First-principles data

With r2SCAN ΔSCF, we obtain for a nearest-neighbor Cl_O–H_i pair in monoclinic zirconium(IV) oxide in P2_1/c (charge +2, on the O site with 3 Zr at 2.05 to 2.16 Å, atom: Zr with 6 O at 2.04 to 2.27 Å and 1 Cl at 2.68 Å, 2.7 Å from the defect) (remark: such values missed their lab check, which had only other elements) a ΔBE(Zr 3d) vs. defect-free bulk of 0.52 eV, a Zr 3d initial-state CLS vs. defect-free bulk of 0.58 eV and a final-state term of the Zr 3d CLS (referenced to the defect-free bulk) of -0.06 eV.
With HSE06 ΔSCF, we obtain for a Zr atom (bonded to 7 O at 2.06 to 2.39 Å and 1 H at 2.15 Å; bonded to the added H; 6.1 Å into the orthorhombic Hf0.5Zr0.5O2 from the interface) at interstitial H (charge -1; 4.1 Å into the orthorhombic Hf0.5Zr0.5O2 from the interface) in a stack of orthorhombic Hf0.5Zr0.5O2(100)/amorphous SiO2 stack (remark: atoms' shifts narrowly missed their lab check; one small model of the interface; the alloy is an ordered stand-in) a Zr 3d core-level shift relative to the same atom in the defect-free structure of -0.14 eV.